{"compound": "Ba2SbCl", "space_group": "Pnma", "method": "DD-r2SCANH with spin-orbit coupling", "calculated band gap [eV]": 1.50}
{"compound": "Cd2Y", "space_group": "P-3m1, no. 164", "method": "r2SCAN", "calculated band gap [eV]": 0.00}
{"compound": "TlLuTeSe", "space_group": "P21/m", "method": "HSE06", "calculated band gap [eV]": 1.70}
{"compound": "AlHRaSi", "space_group": "P3m1, no. 156", "method": "r2SCANh", "calculated band gap [eV]": 1.40}
{"compound": "CuMnO5Sr2", "space_group": "Pmmm, no. 47", "method": "r2SCAN+U", "calculated band gap [eV]": 0.00}
{"compound": "Tl3AsSe3 (thallium arsenic selenide)", "space_group": "R3m, no. 160", "method": "PBE", "calculated band gap [eV]": 1.17}
{"compound": "BaCdOSe", "space_group": "P63mc, no. 186", "method": "HSE06", "calculated band gap [eV]": 2.66}
{"compound": "Al9Co2Eu", "space_group": "P6/mmm, no. 191", "method": "PBE", "calculated band gap [eV]": 0.00}
{"compound": "Cd2B2O5 (cadmium pyroborate)", "space_group": "P-1, no. 2", "method": "r2SCAN", "calculated band gap [eV]": 3.17}
{"compound": "N2ScTi", "space_group": "I41/amd, no. 141", "method": "r2SCAN", "calculated band gap [eV]": 0.00}
{"compound": "CuInS4Zn2", "space_group": "Pmn21, no. 31", "method": "HSE06", "calculated band gap [eV]": 2.09}
{"compound": "NpO4Rb", "space_group": "Amm2, no. 38", "method": "PBE", "calculated band gap [eV]": 1.00}
{"compound": "IrKPt2S6", "space_group": "C2/m, no. 12", "method": "HSE06", "calculated band gap [eV]": 2.16}
{"compound": "CsCu3Se3", "space_group": "Pm-3n, no. 223", "method": "r2SCAN", "calculated band gap [eV]": 0.00}
{"compound": "VTcF6", "space_group": "R-3", "method": "HSE06", "calculated band gap [eV]": 1.77}
{"compound": "AsBe3Ca3P3", "space_group": "P63mc, no. 186", "method": "r2SCAN", "calculated band gap [eV]": 0.00}